Relaxed structures from a DFT study of the reaction NH3(g) + H* → NH2* + H2(g) (exchange with a surface group; the molecule's H atom bonds to the surface group's H atom, and the rest of the molecule stays on the surface) at a surface In atom on H-covered InN(0001)

They can include metastable forms and reference structures, such as a clean host or a free molecule. Learned potentials proposed many of the starting structures, and made any amorphous part.

A slab (B3F9H21In48N49), relaxed in r2SCAN+rVV10 with the first 45 atoms held:
130
Lattice="12.2549 0 0 -6.1275 10.6131 0 0 0 27.5" pbc="T T F"
F 3.507 1.156 6
F 9.5 2.459 6
F -0.753 3.46 6
F -2.62 4.693 6
F 3.373 5.997 6
F 5.375 6.998 6
F 3.507 8.231 6
F -2.754 9.535 6
F -0.753 10.536 6
B 4.085 0 6.457
B -2.042 3.538 6.457
B 4.085 7.075 6.457
H 10.213 0 6.987
H 1.021 1.769 6.987
H 7.149 1.769 6.987
H 4.085 3.538 6.987
H 1.021 5.307 6.987
H 7.149 5.307 6.987
H -2.043 7.075 6.987
H -5.106 8.844 6.987
H 1.021 8.844 6.987
N 4.085 0 7.997
N 10.213 0 7.997
N 1.021 1.769 7.997
N 7.149 1.769 7.997
N -2.042 3.538 7.997
N 4.085 3.538 7.997
N 1.021 5.307 7.997
N 7.149 5.307 7.997
N -2.043 7.075 7.997
N 4.085 7.075 7.997
N -5.106 8.844 7.997
N 1.021 8.844 7.997
In 2.042 0 8.685
In 8.17 0 8.685
In -1.021 1.769 8.685
In 5.106 1.769 8.685
In 2.042 3.538 8.685
In 8.17 3.538 8.685
In -1.021 5.307 8.685
In 5.106 5.307 8.685
In -4.085 7.075 8.685
In 2.042 7.075 8.685
In -1.021 8.844 8.685
In 5.106 8.844 8.685
N 11.23 1.763 10.848
N 2.044 3.542 10.831
N 8.169 3.537 10.849
N -1.021 5.308 10.848
N 5.11 5.302 10.842
N 2.035 7.079 10.836
N 8.167 7.078 10.826
N -1.015 8.839 10.849
N 5.109 8.854 10.837
N -4.091 10.606 10.849
N 2.046 10.61 10.828
N 5.107 1.773 10.853
In 1.02 1.769 11.534
In 7.155 1.763 11.543
In 1.023 5.316 11.547
In 7.15 5.31 11.547
In -2.049 7.075 11.544
In 4.083 7.082 11.531
In -2.044 10.608 11.55
In -2.041 3.536 11.56
In 4.085 3.545 11.555
In 1.029 8.844 11.557
In 7.139 8.837 11.558
In 4.085 10.606 11.563
N 1.021 1.773 13.682
N 7.161 1.755 13.694
N 4.08 3.554 13.714
N 1.031 5.322 13.692
N 7.155 5.321 13.692
N -2.058 7.074 13.692
N 4.08 7.09 13.682
N 1.042 8.847 13.703
N 7.131 8.824 13.705
N -2.046 10.602 13.741
N 4.078 10.597 13.711
N -2.039 3.535 13.751
In 11.249 1.727 14.394
In 5.125 1.787 14.355
In 2.02 3.545 14.402
In 8.132 3.542 14.387
In -0.999 5.342 14.389
In 5.115 5.345 14.393
In 2.058 7.081 14.444
In -0.99 8.803 14.382
In -4.132 10.601 14.375
In -4.087 7.078 14.456
In 5.096 8.834 14.458
In 2.047 10.608 14.461
N 2.019 3.545 16.541
N 5.129 5.335 16.531
N -4.133 10.608 16.546
N 8.169 0.007 16.591
N -0.985 1.736 16.573
N 5.122 1.778 16.555
N 8.139 3.53 16.563
N -1.001 5.343 16.563
N 2.039 7.083 16.575
N 8.169 7.072 16.585
N -1.001 8.8 16.554
N 5.099 8.844 16.594
In -2.033 3.537 16.88
In -2.057 10.584 16.86
In 4.076 3.576 17.083
In 7.17 1.746 17.391
In 1.043 1.782 17.377
In 1.039 5.329 17.376
In 7.146 5.325 17.375
In -2.069 7.075 17.403
In 4.077 7.083 17.364
In 1.041 8.843 17.396
In 7.129 8.821 17.398
In 4.078 10.592 17.406
H 10.219 0.1 19.137
H 1.212 1.822 19.115
H 6.968 1.881 19.12
H 1.082 5.198 19.113
H 7.062 5.191 19.11
H 4.083 6.874 19.102
H -2.005 7.057 19.135
H -5.036 8.907 19.127
H 0.955 8.875 19.128
N 4.095 3.729 19.366
H 4.123 4.719 19.613
H 3.26 3.327 19.786
H 4.915 3.285 19.771

A slab (B3F9H21In48N49), relaxed in r2SCAN+rVV10 with the first 45 atoms held:
130
Lattice="12.2549 0 0 -6.1275 10.6131 0 0 0 27.5" pbc="T T F"
F 3.507 1.156 6
F 9.5 2.459 6
F -0.753 3.46 6
F -2.62 4.693 6
F 3.373 5.997 6
F 5.375 6.998 6
F 3.507 8.231 6
F -2.754 9.535 6
F -0.753 10.536 6
B 4.085 0 6.457
B -2.042 3.538 6.457
B 4.085 7.075 6.457
H 10.213 0 6.987
H 1.021 1.769 6.987
H 7.149 1.769 6.987
H 4.085 3.538 6.987
H 1.021 5.307 6.987
H 7.149 5.307 6.987
H -2.043 7.075 6.987
H -5.106 8.844 6.987
H 1.021 8.844 6.987
N 4.085 0 7.997
N 10.213 0 7.997
N 1.021 1.769 7.997
N 7.149 1.769 7.997
N -2.042 3.538 7.997
N 4.085 3.538 7.997
N 1.021 5.307 7.997
N 7.149 5.307 7.997
N -2.043 7.075 7.997
N 4.085 7.075 7.997
N -5.106 8.844 7.997
N 1.021 8.844 7.997
In 2.042 0 8.685
In 8.17 0 8.685
In -1.021 1.769 8.685
In 5.106 1.769 8.685
In 2.042 3.538 8.685
In 8.17 3.538 8.685
In -1.021 5.307 8.685
In 5.106 5.307 8.685
In -4.085 7.075 8.685
In 2.042 7.075 8.685
In -1.021 8.844 8.685
In 5.106 8.844 8.685
N 2.035 0 10.841
N 8.17 0 10.827
N -1.02 1.767 10.849
N 5.11 1.776 10.841
N 2.042 3.538 10.827
N 8.167 3.537 10.849
N -1.02 5.309 10.849
N 5.107 5.305 10.849
N -4.085 7.075 10.827
N 2.04 7.075 10.849
N -1.017 8.838 10.841
N 5.107 8.846 10.849
In 4.085 0 11.535
In 10.21 0 11.547
In 1.024 1.77 11.548
In 7.148 1.766 11.548
In 4.083 3.536 11.549
In 1.022 5.304 11.547
In 7.15 5.309 11.547
In -2.045 7.077 11.548
In -5.104 8.844 11.549
In 1.021 8.846 11.549
In -2.043 3.538 11.559
In 4.085 7.075 11.561
N 4.085 0 13.697
N 10.204 0 13.697
N 1.032 1.776 13.694
N 7.149 1.756 13.694
N 4.074 3.532 13.695
N 1.026 5.299 13.696
N 7.153 5.314 13.696
N -2.054 7.081 13.694
N -5.095 8.838 13.695
N 1.021 8.857 13.695
N -2.042 3.538 13.75
N 4.085 7.076 13.752
In 2.037 0.001 14.401
In 8.169 0 14.447
In -0.997 1.738 14.392
In 5.109 1.773 14.401
In 2.043 3.537 14.446
In 8.131 3.532 14.392
In -1.007 5.343 14.392
In 5.121 5.269 14.393
In -4.085 7.075 14.446
In 2.003 7.081 14.393
In -1.019 8.839 14.401
In 5.131 8.876 14.393
N 2.02 0.001 16.544
N 5.118 1.787 16.545
N -1.012 8.824 16.545
N 8.176 0 16.573
N -0.999 1.736 16.569
N 2.039 3.543 16.573
N 8.13 3.535 16.569
N -1.004 5.342 16.569
N 5.122 5.27 16.571
N 2.002 7.079 16.571
N 8.166 7.069 16.573
N 5.13 8.876 16.571
In -2.043 3.538 16.884
In 4.085 7.075 16.885
In 4.085 0 17.087
In 10.19 0 17.402
In 7.142 1.746 17.377
In 1.044 1.775 17.376
In 4.068 3.519 17.373
In 1.032 5.287 17.402
In 7.16 5.326 17.402
In -2.059 7.092 17.377
In -5.082 8.839 17.373
In 1.013 8.868 17.374
H 1.095 1.708 19.116
H 7.062 1.737 19.117
H 4.1 3.427 19.115
H 1.017 5.322 19.136
H 7.132 5.285 19.136
H -2.027 7.169 19.117
H -5.016 8.915 19.115
H 0.916 8.887 19.115
H 4.111 10.611 19.135
N 4.075 0.002 19.377
H 4.356 0.91 19.74
H -1.408 9.916 19.74
H -2.982 10.405 19.732

A slab (B3F9H21In48N49), relaxed in r2SCAN+rVV10 with the first 45 atoms held:
130
Lattice="12.2549 0 0 -6.1275 10.6131 0 0 0 27.5" pbc="T T F"
F 3.507 1.156 6
F 9.5 2.459 6
F -0.753 3.46 6
F -2.62 4.693 6
F 3.373 5.997 6
F 5.375 6.998 6
F 3.507 8.231 6
F -2.754 9.535 6
F -0.753 10.536 6
B 4.085 0 6.457
B -2.042 3.538 6.457
B 4.085 7.075 6.457
H 10.213 0 6.987
H 1.021 1.769 6.987
H 7.149 1.769 6.987
H 4.085 3.538 6.987
H 1.021 5.307 6.987
H 7.149 5.307 6.987
H -2.043 7.075 6.987
H -5.106 8.844 6.987
H 1.021 8.844 6.987
N 4.085 0 7.997
N 10.213 0 7.997
N 1.021 1.769 7.997
N 7.149 1.769 7.997
N -2.042 3.538 7.997
N 4.085 3.538 7.997
N 1.021 5.307 7.997
N 7.149 5.307 7.997
N -2.043 7.075 7.997
N 4.085 7.075 7.997
N -5.106 8.844 7.997
N 1.021 8.844 7.997
In 2.042 0 8.685
In 8.17 0 8.685
In -1.021 1.769 8.685
In 5.106 1.769 8.685
In 2.042 3.538 8.685
In 8.17 3.538 8.685
In -1.021 5.307 8.685
In 5.106 5.307 8.685
In -4.085 7.075 8.685
In 2.042 7.075 8.685
In -1.021 8.844 8.685
In 5.106 8.844 8.685
N 2.035 0.002 10.849
N 8.172 0.003 10.831
N -1.014 1.764 10.836
N 2.038 3.54 10.828
N 8.164 3.538 10.842
N -1.015 5.314 10.837
N 5.107 5.305 10.849
N -4.082 7.074 10.826
N 2.039 7.069 10.848
N -1.024 8.836 10.849
N 5.107 8.846 10.848
N 5.109 1.772 10.853
In 10.219 0.007 11.548
In -2.035 3.539 11.531
In 4.076 3.541 11.543
In 7.151 5.309 11.547
In -5.104 8.839 11.544
In 1.023 8.843 11.534
In -2.046 10.609 11.55
In 1.017 1.775 11.557
In 7.154 1.773 11.555
In 1.015 5.303 11.563
In -2.044 7.064 11.558
In 4.083 7.077 11.56
N 10.22 0.017 13.693
N 1.013 1.789 13.703
N 7.165 1.773 13.714
N -2.027 3.541 13.682
N 4.067 3.542 13.694
N 1.01 5.293 13.711
N 7.158 5.319 13.692
N -2.051 7.05 13.704
N 1.025 8.846 13.682
N 7.155 8.83 13.692
N -2.05 10.605 13.741
N 4.081 7.077 13.751
In 1.991 0.006 14.383
In -1.025 1.785 14.444
In 5.112 1.795 14.355
In 8.199 3.564 14.392
In 5.13 5.276 14.388
In 1.998 7.068 14.395
In -1.007 8.798 14.375
In 5.125 8.882 14.389
In 2.059 10.597 14.402
In 2.036 3.54 14.461
In -1.026 5.293 14.458
In -4.082 7.075 14.455
N 8.183 3.571 16.531
N -1.001 8.8 16.546
N 2.06 10.596 16.542
N -1.013 1.77 16.575
N 5.105 1.787 16.555
N 2.048 3.541 16.592
N -1.018 5.3 16.594
N 5.115 5.276 16.563
N 1.996 7.089 16.573
N 8.168 7.073 16.584
N 5.127 8.88 16.564
N -4.133 10.608 16.554
In 4.079 7.083 16.88
In -2.061 10.586 16.86
In 7.186 1.781 17.083
In 10.222 0.027 17.376
In 1.01 1.785 17.397
In -2.033 3.535 17.363
In 4.054 3.544 17.391
In 1.007 5.291 17.406
In 7.166 5.314 17.374
In -2.052 7.047 17.398
In -5.094 8.821 17.404
In 1.022 8.869 17.378
H 1.083 1.726 19.129
H 4.274 3.437 19.12
H 10.036 3.437 19.102
H 7.093 5.173 19.11
H 1.105 5.363 19.137
H -2.025 7.165 19.128
H 7.114 8.868 19.135
H 0.973 9.034 19.115
H 3.963 10.611 19.113
N 7.306 1.886 19.366
H 8.146 2.413 19.609
H 7.38 0.967 19.794
H 6.508 2.374 19.766

A slab (B3F9H19In48N49), relaxed in r2SCAN+rVV10 with the first 45 atoms held:
128
Lattice="12.2549 0 0 -6.1275 10.6131 0 0 0 27.5" pbc="T T F"
F 3.507 1.156 6
F 9.5 2.459 6
F -0.753 3.46 6
F -2.62 4.693 6
F 3.373 5.997 6
F 5.375 6.998 6
F 3.507 8.231 6
F -2.754 9.535 6
F -0.753 10.536 6
B 4.085 0 6.457
B -2.042 3.538 6.457
B 4.085 7.075 6.457
H 10.213 0 6.987
H 1.021 1.769 6.987
H 7.149 1.769 6.987
H 4.085 3.538 6.987
H 1.021 5.307 6.987
H 7.149 5.307 6.987
H -2.043 7.075 6.987
H -5.106 8.844 6.987
H 1.021 8.844 6.987
N 4.085 0 7.997
N 10.213 0 7.997
N 1.021 1.769 7.997
N 7.149 1.769 7.997
N -2.042 3.538 7.997
N 4.085 3.538 7.997
N 1.021 5.307 7.997
N 7.149 5.307 7.997
N -2.043 7.075 7.997
N 4.085 7.075 7.997
N -5.106 8.844 7.997
N 1.021 8.844 7.997
In 2.042 0 8.685
In 8.17 0 8.685
In -1.021 1.769 8.685
In 5.106 1.769 8.685
In 2.042 3.538 8.685
In 8.17 3.538 8.685
In -1.021 5.307 8.685
In 5.106 5.307 8.685
In -4.085 7.075 8.685
In 2.042 7.075 8.685
In -1.021 8.844 8.685
In 5.106 8.844 8.685
N 8.173 -0.001 10.834
N 5.108 1.767 10.848
N 2.036 3.538 10.826
N 8.171 3.522 10.843
N -1.024 5.309 10.849
N 5.111 5.302 10.845
N -4.082 7.091 10.822
N 2.028 7.078 10.835
N 5.109 8.857 10.835
N 11.233 1.754 10.851
N -1.015 8.85 10.85
N -4.087 10.608 10.854
In 1.021 1.766 11.547
In 4.078 3.532 11.539
In 1.021 5.311 11.549
In 7.169 5.309 11.513
In -2.042 7.084 11.543
In 4.078 7.089 11.519
In 4.085 0.002 11.571
In 7.145 1.76 11.557
In -2.038 3.529 11.555
In 1.026 8.846 11.562
In 7.136 8.844 11.566
In 4.083 10.603 11.576
N 7.2 5.322 13.645
N 1.027 1.772 13.695
N 7.138 1.756 13.713
N -2.033 3.521 13.743
N 4.065 3.54 13.686
N 1.026 5.31 13.693
N -2.048 7.094 13.688
N 4.068 7.093 13.67
N 1.038 8.849 13.71
N 7.118 8.832 13.717
N 4.078 10.585 13.728
N 4.086 0.012 13.77
In 5.142 5.325 14.271
In 11.255 1.718 14.403
In 5.11 1.82 14.422
In 2.026 3.543 14.428
In 8.139 3.539 14.378
In -1.012 5.34 14.373
In -4.08 7.084 14.437
In 2.042 7.073 14.43
In -0.992 8.822 14.407
In -4.129 10.601 14.402
In 8.168 -0.001 14.472
In 5.087 8.817 14.484
N 5.232 5.308 16.363
N 8.154 3.515 16.55
N -1.035 5.342 16.539
N 8.158 0.011 16.599
N -0.986 1.706 16.583
N 2.017 3.554 16.568
N -4.063 7.094 16.561
N 2.02 7.058 16.575
N -0.995 8.837 16.579
N -4.138 10.601 16.574
N 5.081 1.858 16.65
N 5.068 8.777 16.655
In 4.069 0.011 16.912
In -2.025 3.515 16.877
In 4.063 3.717 17.201
In 4.076 6.923 17.205
In 7.184 5.325 17.305
In 1.044 1.783 17.409
In 7.164 1.762 17.423
In 0.985 5.312 17.377
In -2.062 7.088 17.4
In 1.05 8.846 17.405
In 7.135 8.804 17.414
In 4.06 10.573 17.429
N 3.909 5.314 18.817
H 7.017 5.269 19.044
H 1.122 1.8 19.143
H 0.866 5.258 19.111
H -2.009 7.071 19.13
H -5.08 8.843 19.148
H 1.038 8.805 19.14
H 10.217 0.037 19.162
H 7.088 1.855 19.154
H 4.757 5.312 19.383
H 3.122 5.318 19.462
